At the r²SCAN+rVV10 level, Ba3TiP3 [Cmce] shows a Ti-site Vzz of -1.93 ×10²¹ V/m², a (Vxx − Vyy)/Vzz at the Ti site of 0.26, a Ti NQCC (absolute value) of 11.6 MHz and a highest Ti NQR frequency of 2.46 MHz.
At the r²SCAN+rVV10 level, WBa3P4 [Pbca, orthorhombic] shows an electron DOS effective mass of 2.6 m0, a Nc at room temperature of 1e+20 cm⁻³, a splitting between the lowest and second-lowest conduction bands of 0.00 eV, a hole mass of 1.9 m0, an effective hole mass for density of states calculations of 1.9 m0 and an effective density of states in the valence band at room temperature of 6.6e+19 cm⁻³.